First-principles data

- rhombohedral RbHoSe2 (space group #166): r2SCAN+rVV10 elastic constant (C11) 82.6 GPa, elastic constant (C12) 22.0 GPa, elastic constant (C13) 25.2 GPa, elastic constant (C33) 75.2 GPa, elastic constant (C44) 28.3 GPa, elastic constant (C14) 11.3 GPa
- monoclinic C6H4LiNO3 (space group #15): r2SCAN+rVV10 electrons per atom (filled shells, C 2p) 2.7, band centre from the valence band top (filled shells, C 2p) -5.07 eV, electrons per atom (filled shells, O 2p) 4.8, band centre from the valence band top (filled shells, O 2p) -2.59 eV, electrons per atom (filled shells, N 2p) 2.6, band centre from the valence band top (filled shells, N 2p) -6.92 eV
- cubic ScRhPtCu (space group #216): DFT-r2SCAN volume 14.9 Å³ per atom
- tetragonal SrCaSn2As2 (space group #99): DFT-HSE06 calculated band gap 0.00 eV
- monoclinic MgBe2F6 (space group #15): DFT-r2SCAN field gradient Vzz (Mg) 0.54 ×10²¹ V/m², field gradient's asymmetry (Mg) 0.87, quadrupole coupling size (Mg) 2.60 MHz, highest NQR line (Mg) 0.704 MHz, field gradient Vzz (Be) 0.22 ×10²¹ V/m², field gradient's asymmetry (Be) 0.84
- tetragonal Ba3Zr2O6 (space group #139): DFT-r2SCAN volume 17.5 Å³ per atom
- rhombohedral ordered KBr0.5Cl0.5 (space group #166): r2SCAN+rVV10 electron mass (in the ab plane) 0.42 m_e, electron mass (along c) 0.41 m_e
- NH4V(NH3)O(PO4) (space group P21): r2SCAN+U+rVV10 volume 8.5 Å³ per atom
- perovskite HoScO3: DFT-r2SCAN field gradient Vzz (Sc) 1.68 ×10²¹ V/m², field gradient's asymmetry (Sc) 0.90, quadrupole coupling size (Sc) 8.95 MHz, highest NQR line (Sc) 1.75 MHz
- Co2ZnSi (space group P4/mmm): DFT-r2SCAN bulk modulus 197 GPa
- orthorhombic CaLa2PdPt2Sn3 (space group #38): DFT-r2SCAN field gradient Vzz (Ca) 0.76 ×10²¹ V/m², field gradient's asymmetry (Ca) 0.35, quadrupole coupling size (Ca) 0.753 MHz, highest NQR line (Ca) 0.159 MHz, field gradient Vzz (La) -7.79 ×10²¹ V/m², field gradient's asymmetry (La) 0.36
- trigonal BaGaIrO6 (space group #149): DFT-r2SCAN electron density of states mass 17 m_e, effective density of conduction states at 300 K 1.8e+21 per cm³, distance to the next conduction band of its spin 0.00 eV, hole mass 6.1 m_e, hole density of states mass 8.8 m_e, effective density of valence states at 300 K 6.5e+20 per cm³
- monoclinic Tl2TbTmS4 (space group #10): r2SCAN+rVV10 (remark: 4f levels left out) energy above hull 2 meV/atom, density 7.07 g/cm³, formation energy with spin-orbit coupling -1.701 eV/atom
- tetragonal CeBiOSe2 (space group #129): DFT-r2SCAN mean Bader charge (Ce) 2.10 e, mean Bader charge (Bi) 1.08 e, mean Bader charge (O) -1.31 e, mean Bader charge (Se) -0.93 e
- orthorhombic EuZrS3 (space group #62): DFT-r2SCAN energy above hull 0.0 meV/atom, cohesive energy 5.44 eV/atom, density 4.91 g/cm³
- trigonal SrSn2 (space group #164): DFT-r2SCAN states at the Fermi level per eV per atom of its element (Sr 4d) 0.043, states at the Fermi level per eV per atom of its element (Sn 5s) 0.026, states at the Fermi level per eV per atom of its element (Sn 5p) 0.060
- Ca2PdZn7 (space group P-4m2): DFT-r2SCAN mean Bader charge (Ca) 1.41 e, mean Bader charge (Pd) -0.81 e, mean Bader charge (Zn) -0.29 e
- HgInTeI (space group P3m1): r2SCAN+rVV10 volume 36.5 Å³ per atom
- orthorhombic Na2UTeO7 (space group #40): DFT-r2SCAN electrons per atom (filled shells, Te 5p) 1.2, band centre from the valence band top (filled shells, Te 5p) -5.38 eV, electrons per atom (filled shells, O 2p) 4.8, band centre from the valence band top (filled shells, O 2p) -2.32 eV
- orthorhombic Sr2InAs2 (space group #36): r2SCAN+rVV10 unscreened plasma energy of free electrons 1.94 eV, least unscreened plasma energy over polarisations 1.03 eV, lowest plasmon 12.22 eV, sunlight absorbed by an opaque piece 67 %, daylight through a 10 nm film 50 %, width of hyperbolic range 0.39 eV
- trigonal Ni2SnTe3 (space group #164): r2SCAN+rVV10 calculated band gap with spin-orbit coupling 0.00 eV
- C20H16ClNO (space group P-1): r2SCAN+rVV10 electron density of states mass 4.7 m_e, effective density of conduction states at 300 K 2.5e+20 per cm³, distance to the next conduction band 0.02 eV, hole mass 21 m_e, hole density of states mass 11 m_e, effective density of valence states at 300 K 9.1e+20 per cm³
- Ca2ScZrAs4 (space group P2/m): DFT-r2SCAN unscreened plasma energy of free electrons 3.00 eV, least unscreened plasma energy over polarisations 2.31 eV, lowest plasmon 16.35 eV, sunlight absorbed by an opaque piece 60 %, daylight through a 10 nm film 42 %, width of hyperbolic range 0.00 eV
- orthorhombic K3Pu2O7 (space group #36): r2SCAN+U nearest neighbours (Pu–O) 1.90 Å, nearest neighbours (K–O) 2.63 Å